DFT results

Task: estimate the DFT-r2SCAN result for interstitial O paired with Al substituting for Mo in cubic Mo in Im3̄m (108-site supercell, 3.34 Å apart, sharing 2 host neighbours, O beside 4 Mo).
Answer: shortest oxygen-molybdenum distance 1.94 Å